{"formula": "second intermediate in the aqueous cleavage of the Hf-O bond of Hf(OH)3-OTi(OH)3 (a cluster model of doped or mixed HfO2) by HCl", "case": "3 further explicit waters, etchant at 1 mol/L, its parts already together, a path on which the metal first binds the new group; at this point: with the bond whole and a new group other than water on the metal", "xc": "ωB97M-V/SMD//B3LYP-D4", "WBI(Hf–O_leaving)": 0.25, "IAO partial charge of the leaving oxygen atom [e]": -0.69, "Wiberg bond index (WBI) for the new Hf-Cl bond": 0.62}
{"formula": "third transition state in the aqueous cleavage of the Hf-O bond of Hf(OH)3-OHf(OH)3 (a cluster model of HfO2) by HO2⁻ (keeping its O-O bond)", "case": "3 further explicit waters, etchant at 1 mol/L, a path on which the metal first binds the new group; at this point: H transfer", "xc": "ωB97M-V/SMD//B3LYP-D4", "WBI(Hf–O_leaving)": 0.42, "central Hf atomic charge (IAO) [e]": 1.67, "IAO partial charge of the leaving oxygen atom [e]": -0.83}
{"formula": "the first transition state in the aqueous cleavage of the Hf-O bond of Hf(OH)3-OTi(OH)3 (a cluster model of doped or mixed HfO2) by HF2⁻", "case": "3 further explicit waters, etchant at 1 mol/L, a path on which the metal first binds the new group; at this point: Hf-F forms", "xc": "ωB97M-V/SMD//B3LYP-D4", "WBI(Hf–O_leaving)": 0.68, "Hf-F Wiberg bond order (forming bond)": 0.10}
{"formula": "TS1 (Hf(OH)₃-OHf(OH)₃ + HF, Hf–O cleavage, HfO₂ cluster model, aq.)", "case": "6 further explicit waters, etchant at 1 mol/L, a path on which the metal first binds the new group; at this point: Hf-F forms", "xc": "ωB97M-V/SMD//B3LYP-D4", "WBI(Hf–O_leaving)": 0.44, "central Hf atomic charge (IAO) [e]": 1.74, "IAO partial charge of the leaving oxygen atom [e]": -0.80, "Hf-F Wiberg bond order (forming bond)": 0.10}
{"formula": "INT2 for cleavage of the Hf-O bond of the HfO₂ model cluster Hf(OH)₃-OHf(OH)₃ by F⁻ in aqueous solution", "case": "2 further explicit waters, etchant at 1 mol/L, a path on which the metal first binds the new group; at this point: with the bond whole and a new group other than water on the metal", "xc": "ωB97M-V/SMD//B3LYP-D4", "WBI(Hf–O_leaving)": 0.46, "central Hf atomic charge (IAO) [e]": 1.73, "IAO partial charge of the leaving oxygen atom [e]": -0.82, "Wiberg bond index (WBI) for the new Hf-F bond": 0.59}
{"formula": "fifth transition state in the aqueous cleavage of the Hf-O bond of Hf(OH)3-OHf(OH)3 (a cluster model of HfO2) by H3PO4", "case": "2 further explicit waters, etchant at 1 mol/L, a path on which the metal first binds the new group; at this point: Hf-O breaks", "xc": "ωB97M-V/SMD//B3LYP-D4", "WBI(Hf–O_leaving)": 0.06, "central Hf atomic charge (IAO) [e]": 1.79, "IAO partial charge of the leaving oxygen atom [e]": -0.80}
{"formula": "fourth transition state in the aqueous cleavage of the Hf-O bond of Hf(OSiH3)2(OH)-OSiH3 (a cluster model of a silicate of Hf) by HF2⁻", "case": "3 further explicit waters, etchant at 1 mol/L, a path on which the metal first binds the new group; at this point: Hf-O breaks", "xc": "ωB97M-V/SMD//B3LYP-D4", "WBI(Hf–O_leaving)": 0.05, "central Hf atomic charge (IAO) [e]": 1.81, "IAO partial charge of the leaving oxygen atom [e]": -0.89}
{"formula": "first transition state in the aqueous cleavage of the Hf-O bond of Hf(OH)3-OTi(OH)3 (a cluster model of doped or mixed HfO2) by H3PO4", "case": "3 further explicit waters, etchant at 1 mol/L, a path on which the metal first binds the new group; at this point: Hf-O forms", "xc": "ωB97M-V/SMD//B3LYP-D4", "WBI(Hf–O_leaving)": 0.62, "Hf-O Wiberg bond order (forming bond)": 0.12}
{"formula": "second intermediate in the aqueous cleavage of the Hf-O bond of HfF3-OSi(OH)3 (a cluster model of a silicate of Hf) by HCl", "case": "3 further explicit waters, etchant at 1 mol/L, its parts already together, a path on which the metal first binds the new group; at this point: with the bond whole and a new group other than water on the metal", "xc": "ωB97M-V/SMD//B3LYP-D4", "WBI(Hf–O_leaving)": 0.35, "central Hf atomic charge (IAO) [e]": 1.79, "IAO partial charge of the leaving oxygen atom [e]": -0.86, "Wiberg bond index (WBI) for the new Hf-Cl bond": 0.65}
{"formula": "TS3 (Hf(OH)₂F-OHf(OH)₃ + H₃PO₄, Hf–O cleavage path, HfO₂ cluster model, aq.)", "case": "3 further explicit waters, etchant at 1 mol/L, a path on which the metal first binds the new group; at this point: Hf-O breaks", "xc": "ωB97M-V/SMD//B3LYP-D4", "WBI(Hf–O_leaving)": 0.04, "IAO partial charge of the leaving oxygen atom [e]": -0.79}